compound	space group	system	theory	remark	result
Ir3Ge	I4/mcm	(110) face, top layer a half-occupied layer of Ir2Ge2, then Ir	r2SCAN meta-GGA	-	work function 4.81 eV
BaDy2S4	Pnma	(001) face, top layer S, then BaS	r2SCAN+rVV10	4f levels left out	calculated gap at face 1.88 eV
Cu2GaAlSe4	I-4	(110) face, top layer CuAlSe2, then CuGaSe2, from the bulk band edges	HSE06 hybrid DFT	-	electron affinity 4.08 eV
LaNi2Si2	I4/mmm	neutral vacancy on the Ni sublattice (V(Ni)), under nickel-rich conditions	r2SCAN meta-GGA	-	formation energy 1.63 eV
BaCr2(P2O7)2	P-1	(01-1) face, top layer O (out of CrO), then Cr (out of CrO) and O	r2SCAN+U	-	moment within spheres of topmost atoms (Cr) 2.30 μB
CoGeS	P2_1/c	(010) face, top layer GeS, then Co, from the bulk band edges	r2SCAN meta-GGA	-	ionization energy 4.99 eV
NaLuS2	R-3m	P on S's site, in the growth that favours it most	r2SCAN with HSE06 band edges	further charges may be stable	formation energy with Fermi level at valence band top (charge +3) 0.05 eV; formation energy with Fermi level at valence band top (charge +2) 0.44 eV; formation energy with Fermi level at valence band top (charge +1) 1.01 eV; formation energy with Fermi level at valence band top (charge 0) 1.48 eV; formation energy with Fermi level at valence band top (charge -1) 2.79 eV
Ca2Al2Sn2O9	Pbcn	vacancy on the Sn sublattice (V(Sn)), defect formation energy minimized over growth conditions	r2SCAN with HSE06 band edges	further charges may be stable	formation energy with Fermi level at valence band top (charge -2) 12.27 eV; formation energy with Fermi level at valence band top (charge -3) 14.59 eV; formation energy with Fermi level at valence band top (charge -4) 18.34 eV
CdGaSbS	R3m	(11-20) face, top layer CdGaSbS, then CdGaSbS, from the bulk band edges	HSE06 hybrid DFT	-	ionization energy 5.03 eV
ordered Cd0.5Zn0.5Te	P3m1	H interstitial (H(i))	r2SCAN+rVV10 with HSE06 band edges	-	zero phonon line (electron capture at charge 0) 1.10 eV; relaxation energy (electron capture at charge 0) 1.26 eV
ZrSiO4	I4_1/amd	N–Y complex (N(O)–Y(Zr))	HSE06 hybrid DFT	the host may rearrange around N_O–Y_Zr(+1)	metastable transition level above valence band (+2/+1) 1.03 eV; metastable transition level below conduction band (+2/+1) 5.43 eV
V0.062Ti0.938O2	Pbca	disordered solid solution	HSE06 hybrid DFT	-	calculated band gap 2.98 eV
ZnAlSbTe	R3m	(11-20) face, top layer ZnAlSbTe, then ZnAlSbTe	r2SCAN+rVV10	-	empty surface states below conduction bottom 0.27 eV; tensile surface stress averaged over directions 0.4 N/m
Cs2KFeF6	Fm-3m	(100) face, top layer F, then 2 Cs and, on the other side, top layer KFeF4, then F	r2SCAN+U	-	mean surface energy 0.40 J/m²; filled surface states above valence top 0.53 eV; empty surface states below conduction bottom 0.22 eV; mean tensile surface stress averaged over directions 0.5 N/m
Rb2Pt3US6	Fmmm	(011) face, top layer 2 S, then RbS	r2SCAN meta-GGA	-	surface energy 0.59 J/m²
CaCu4P2	P4_2/mnm	(211) face, top layer Cu, then CuP	r2SCAN meta-GGA	-	outer atoms move out from slab middle (Cu) -0.29 Å
Ag2GeO3	Cmc2_1	(100) face, top layer AgO, then GeO	r2SCAN meta-GGA	-	surface energy 0.35 J/m²
ordered Hf0.5Zr0.5O2	Pc	Al–W complex (Al(Hf)–W(Hf)), ordered alloy	HSE06 hybrid DFT	some electrons of Al_Hf–W_Hf(-4) may be the host's own; Al_Hf–W_Hf(-4) may not be converged	transition level above valence band (-2/-4) 5.15 eV; transition level below conduction band (-2/-4) 0.43 eV
anatase TiO2	I4_1/amd	Cl-on-O substitution (Cl(O))	r2SCAN with HSE06 band edges	-	transition level below conduction band (+1/0) 0.00 eV
Hf2TeS6	C2/m	P-on-S substitution (P(S)), on the 4i (0.49, 0, 0.74) site	r2SCAN+rVV10 with HSE06 band edges	further charges may be stable	transition level above valence band (+3/-1) 0.68 eV; transition level below conduction band (+3/-1) 1.07 eV
ZnBeGe2N4	I-4	H interstitial (H(i)), defect formation energy minimized over growth conditions	r2SCAN with HSE06 band edges	-	formation energy with Fermi level at valence band top (charge +1) -0.43 eV; formation energy with Fermi level at valence band top (charge -1) 5.88 eV
h-BN	P6_3/mmc	(0001) face, top layer BN, then BN	r2SCAN+rVV10	-	calculated gap at face 4.11 eV
Ba6SnNb4O18	R-3m	self-trapped hole polaron	r2SCAN meta-GGA	-	trapping energy 0.61 eV; level above valence band 1.99 eV; distortion energy 1.38 eV; hopping barrier 0.21 eV
BaBi2O6	P-31m	interstitial Bi	DD-RSH-CAM	-	transition level above valence band (+3/+1) 3.14 eV; transition level below conduction band (+3/+1) 1.05 eV
Bi2WO4(TeO3)2	C2/c	vacancy on the Te sublattice (V(Te))	HSE06 hybrid DFT	further charges may be stable	transition level above valence band (+2/+1) 0.02 eV; transition level below conduction band (+2/+1) 3.89 eV; transition level above valence band (+1/0) 1.11 eV; transition level below conduction band (+1/0) 2.80 eV; transition level above valence band (0/-4) 1.72 eV; transition level below conduction band (0/-4) 2.18 eV
K2GeSe3	P-1	Se on Ge's site, in the growth that favours it most	r2SCAN+rVV10 with HSE06 band edges	-	formation energy with Fermi level in mid gap 1.05 eV
Sc5Ag4Si6	Immm	(100) face, top layer Sc5Ag4Si6, then Sc5Ag4Si6	r2SCAN meta-GGA	-	surface energy 1.60 J/m²
ZnS	P6_3mc	(10-10) face, top layer Zn7S7, then Zn6S6	r2SCAN meta-GGA	-	filled surface states above valence top 1.88 eV; tensile surface stress averaged over directions -0.2 N/m
cubic perovskite EuPdH3	-	(110) face, top layer a half-occupied layer of H, then EuPdH	r2SCAN meta-GGA	-	tensile surface stress averaged over directions 0.9 N/m
Sr3Fe2O5	Immm	-	r2SCAN+U	-	calculated least direct gap 1.81 eV
Fr2ZrW3O12	C2	Fr vacancy, in the growth that favours it most	r2SCAN with HSE06 band edges	-	formation energy with Fermi level in mid gap 0.90 eV
N-Nb2O5	C2/m	vacancy on the O sublattice (V(O)), 4i site at (0.3, 0, 0.78), under the growth conditions most favorable for the defect	r2SCAN with HSE06 band edges	further charges may be stable; By its imaginary polar vibration the perfect crystal would distort at 0 K, and these numbers are for the undistorted form	formation energy with Fermi level at valence band top (charge +2) -3.39 eV; formation energy with Fermi level at valence band top (charge +1) -1.10 eV